Computed values

Task: estimate the HSE06 result for Sb3O4F in Cc.
Answer: calculated band gap 3.55 eV

Q: What does HSE06 give for rhombohedral Ga3CoLi3O8 in #166?
A: The calculated band gap is 3.23 eV.

Experimentally, IrSe2 (Pnma) has an optical gap of 1.0 eV (300 K, direct, approximate).
Q: What does HSE06 give for IrSe2 in Pnma?
A: The calculated band gap is 0.68 eV.

Q: What does r²SCAN give for trigonal ordered LiBr0.5Cl0.5 in #156?
A: The calculated band gap is 5.80 eV.

Task: estimate the HSE06 result for tetragonal Sn3MgBa in #119.
Answer: calculated band gap 0.00 eV

Task: estimate the HSE06 result for tetragonal Au5Rb4Fr in #123.
Answer: calculated band gap 0.46 eV

Task: estimate the HSE06 result for hexagonal Cr3RbSe3 in #176.
Answer: calculated band gap 1.66 eV

Task: estimate the HSE06 result for tetragonal HgAgLiI4 in #82.
Answer: calculated band gap 2.64 eV

Task: estimate the HSE06 result for RbMg2Cd2As3 in R-3m.
Answer: calculated band gap 0.85 eV

Task: estimate the HSE06 result for tetragonal CuEuK2Cl6 in #139.
Answer: calculated band gap 0.00 eV

Experimentally, Ti2Sm2O5S2 (I4/mmm) has a band gap of 2.0 eV.
Q: What does HSE06 give for tetragonal Ti2Sm2O5S2 in #139 (remark: 4f levels left out)?
A: The calculated band gap is 1.97 eV.

Q: What does HSE06 give for monoclinic Ta5S8 in #12?
A: The calculated band gap is 0.00 eV.

Q: What does r²SCAN+U+rVV10 give for triclinic MnKBr4 in #2?
A: The calculated band gap is 0.52 eV.

Task: estimate the HSE06 result for monoclinic Ca3Cs2Cl8 in #12.
Answer: calculated band gap 6.58 eV

Task: estimate the HSE06 result for Sr(OH)Cl in P63mc.
Answer: calculated band gap 6.59 eV

Task: estimate the HSE06 result for Ce5Cr2S12 in C2/m.
Answer: calculated band gap 0.38 eV

Task: estimate the HSE06 result for LaUO2(CN2) in Cm.
Answer: calculated band gap 1.51 eV

Q: What does HSE06 give for monoclinic ZnCuBaF7 in #14?
A: The calculated band gap is 3.23 eV.

Q: What does HSE06 give for orthorhombic Ca2SiSe4 in #40?
A: The calculated band gap is 3.23 eV.

Task: estimate the HSE06 result for rhombohedral Pd6BP in #148.
Answer: calculated band gap 0.00 eV

Task: estimate the HSE06 result for Sn3Te4 in C2/m.
Answer: calculated band gap 0.00 eV

Task: estimate the HSE06 result for triclinic Zn2(BO3)(OH)·H2O in #1.
Answer: calculated band gap 5.19 eV

Task: estimate the HSE06 result for Na4Ca2SiP4 in Cc.
Answer: calculated band gap 1.70 eV

Task: estimate the HSE06 result for CsK2CdI5 in I4/mcm.
Answer: calculated band gap 3.50 eV

Q: What does HSE06 give for monoclinic BiAsN in #8?
A: The calculated band gap is 0.61 eV.

Task: estimate the HSE06 result for monoclinic MnNaKCl4 in #11.
Answer: calculated band gap 5.30 eV

Task: estimate the HSE06 result for Li2HfI6 in R-3.
Answer: calculated band gap 3.01 eV

Task: estimate the r²SCAN result for tetragonal Ga3Cu4Ca2Si in #115.
Answer: calculated band gap 0.00 eV

Task: estimate the HSE06 result for Ag4I2BrCl in I-42m.
Answer: calculated band gap 2.46 eV

Task: estimate the HSE06 result for triclinic HgC12N6H8Cl2 in #2.
Answer: calculated band gap 2.56 eV

Task: estimate the r²SCAN+rVV10 result for orthorhombic Pb2LiBr6 in #58.
Answer: calculated band gap 0.00 eV

Task: estimate the r²SCAN+rVV10 result for triclinic C9H11ClFNPd in #2.
Answer: calculated band gap 3.01 eV